Calculations on one Mo atom on free-standing pristine monolayer 1H-MoS2, at 2% biaxial tension (at the transition state for passing through) with r2SCAN+rVV10 yield an out-of-plane distance from the centre plane of the sheet of 0.31 Å, a net atomic charge of Mo from Bader analysis of 1.08 e, a site-projected moment of Mo (Hirshfeld scheme) of 0.06 Bohr magnetons, a total spin magnetic moment of 2 Bohr magnetons, a shortest Mo–S distance d_min of 2.39 Å and a minimum Mo-Mo distance of 2.41 Å.
With r2SCAN+rVV10, we obtain for single Y atom on freestanding 1H-MoS2 monolayer with an S divacancy formed by removing the top and bottom S atoms of one column (at the highest point of the minimum-energy path through the sheet) an out-of-plane distance from the centre plane of the sheet of 0.51 Å, a net atomic charge of Y from Bader analysis of 1.41 e, a site-projected moment of Y (Hirshfeld scheme) of 0.12 Bohr magnetons, a total spin magnetic moment of 1 Bohr magnetons, a shortest Y–Mo distance d_min of 2.55 Å and a shortest Y–S distance d_min of 2.75 Å.
With r2SCAN+rVV10, we obtain for one Ir atom on free-standing pristine monolayer 1H-MoS2 (where it lands) (remark: this method missed its lab check) an out-of-plane distance from the centre plane of the sheet of 2.65 Å.
With r2SCAN+rVV10, we obtain for one Sb atom on unsupported monolayer h-BN with one missing B atom (at the highest point of the minimum-energy path through the sheet) (remark: the top is a crossing of two electronic states) an out-of-plane distance from the centre plane of the sheet of 0.43 Å, a net atomic charge of Sb from Bader analysis of 1.47 e, a site-projected moment of Sb (Hirshfeld scheme) of 0.21 Bohr magnetons, a total spin magnetic moment of 0 Bohr magnetons, a shortest Sb–N distance d_min of 1.98 Å and a sheet deformation energy of 1.98 eV.
With r2SCAN+rVV10, we obtain for Re (single atom) / free-standing pristine 1L 1H-WS2 (at the highest point of the minimum-energy path through the sheet) an out-of-plane distance from the centre plane of the sheet of 0.61 Å, a net atomic charge of Re from Bader analysis of 0.64 e, a site-projected moment of Re (Hirshfeld scheme) of 0.64 Bohr magnetons, a total spin magnetic moment of 1 Bohr magnetons, a shortest Re–S distance d_min of 2.26 Å and a shortest Re–W distance d_min of 2.46 Å.
With r2SCAN+rVV10, we obtain for one Sc atom on free-standing pristine graphene (at the transition state for passing through) an out-of-plane distance from the centre plane of the sheet of 0.05 Å, a net atomic charge of Sc from Bader analysis of 1.75 e, a site-projected moment of Sc (Hirshfeld scheme) of 0.01 Bohr magnetons, a total spin magnetic moment of 1 Bohr magnetons, a shortest Sc–C distance d_min of 2.02 Å and a sheet deformation energy of 13.91 eV.
Calculations on one Mn atom on free-standing monolayer 1H-TaS2 with two S vacancies, one in each face and as close as they can be (at the transition state for passing through) with rev-vdW-DF2 yield an out-of-plane distance from the centre plane of the sheet of 0.19 Å, a net atomic charge of Mn from Bader analysis of 0.21 e, a site-projected moment of Mn (Hirshfeld scheme) of 2.03 Bohr magnetons, a total spin magnetic moment of 2.28 Bohr magnetons, a shortest Mn–Ta distance d_min of 2.39 Å and a shortest Mn–S distance d_min of 2.41 Å.
Calculations on a single Au adatom on free-standing monolayer h-BN containing a B monovacancy with its 3 edge atoms substituted by O (at the highest point of the minimum-energy path through the sheet) with r2SCAN+rVV10 yield an out-of-plane distance from the centre plane of the sheet of 0.27 Å, a net atomic charge of Au from Bader analysis of 0.00 e, a site-projected moment of Au (Hirshfeld scheme) of 0.39 Bohr magnetons, a total spin magnetic moment of 1 Bohr magnetons, a shortest Au–B distance d_min of 1.96 Å and a shortest Au–O distance d_min of 2.19 Å.
With r2SCAN+rVV10, we obtain for one Cs atom on suspended single-layer 1H-WS2 containing one W vacancy (at the highest point of the minimum-energy path through the sheet) an out-of-plane distance from the centre plane of the sheet of 0.00 Å, a net atomic charge of Cs from Bader analysis of 0.63 e, a site-projected moment of Cs (Hirshfeld scheme) of 0.05 Bohr magnetons, a total spin magnetic moment of 1 Bohr magnetons, a shortest Cs–S distance d_min of 2.89 Å and a shortest Cs–W distance d_min of 3.28 Å.
Calculations on one Sn atom on suspended single-layer 1T-HfS2 with a closest-spaced pair of V_S, one per face (adatom at its binding site) with r2SCAN+rVV10 (remark: this method missed its lab check) yield an out-of-plane distance from the centre plane of the sheet of 2.19 Å.
With r2SCAN+rVV10, we obtain for one Cd atom on free-standing pristine hexagonal bilayer SiO2 (where it lands) (remark: this method missed its lab check) an out-of-plane distance from the centre plane of the sheet of 4.77 Å.
With r2SCAN+rVV10, we obtain for one Mo atom on a free-standing pristine PtS2 monolayer with the octahedral 1T structure (at the highest point of the minimum-energy path through the sheet) an out-of-plane distance from the centre plane of the sheet of 2.53 Å, a net atomic charge of Mo from Bader analysis of 1.08 e, a site-projected moment of Mo (Hirshfeld scheme) of 1.02 Bohr magnetons, a total spin magnetic moment of 2 Bohr magnetons, a shortest Mo–S distance d_min of 2.25 Å and a shortest Mo–Pt distance d_min of 2.88 Å.
With r2SCAN+rVV10, we obtain for single Pb atom on freestanding 1H-WS2 monolayer with an S divacancy formed by removing the top and bottom S atoms of one column (adatom at its binding site) (remark: this method missed its lab check) an out-of-plane distance from the centre plane of the sheet of 2.55 Å.
With r2SCAN+rVV10, we obtain for Pd adatom on suspended single-layer 1H-MoS2 with a single Re_Mo substitution (adatom at its binding site) (remark: this method missed its lab check) an out-of-plane distance from the centre plane of the sheet of 2.80 Å.
Calculations on one Ag atom on free-standing graphene with a six-atom hole (one ring) whose 6 rim atoms are replaced by O (where it lands) with r2SCAN+rVV10 (remark: this method missed its lab check) yield an out-of-plane distance from the centre plane of the sheet of 1.43 Å.
With r2SCAN+rVV10, we obtain for one Sb atom on free-standing pristine monolayer GaS (where it lands) (remark: this method missed its lab check) an out-of-plane distance from the centre plane of the sheet of 5.51 Å.